| Crystal | Space group | Method | Remark | Result |
|---|---|---|---|---|
| SrPd2Sn2 | I4/mmm | DFT-PBEsol | - | density of states within about 0.2 eV of the Fermi level 0.542 states/eV per atom; Drude plasma energy (mean over directions) 5.407 eV; Drude plasma energy (in the basal plane) 5.308 eV; Drude plasma energy (along c) 5.600 eV; resistivity times mean free path, ρλ (mean over directions) 12.19 10⁻¹⁶ Ω m²; resistivity times mean free path, ρλ (in the basal plane) 11.93 10⁻¹⁶ Ω m² |
| Pt2CuLi | Pmmm, orthorhombic | DFT (LDA) | - | density of states within about 0.2 eV of the Fermi level 0.738 states/eV per atom; mean Fermi velocity 4.061 10⁵ m/s |
| MoSeTe | P-3m1, trigonal | HSEsol | - | density of states within about 0.2 eV of the Fermi level 0.313 states/eV per atom |
| InAs | P4/nmm, tetragonal | LDA (VWN) | doubtful | density of states within about 0.2 eV of the Fermi level 0.256 states/eV per atom; mean Fermi velocity 4.359 10⁵ m/s |